Calculated properties

zinc-blende GaAs (F-43m), interstitial W, charge +1, spin 1/2, about C3v symmetry, nucleus: As with 4 Ga at 2.37 to 2.46 Å, 5.11 Å from the atom with the most spin by r2SCAN on HSE06 geometries (remark: the isotropic part lacks core polarization; in a test radical the isotropic part was over 25% off the all-electron value) -> ⁷⁵As isotropic hfcc 66.3 MHz, axial hyperfine interaction parameter b for ⁷⁵As (where A∥ = a + 2b) 13.5 MHz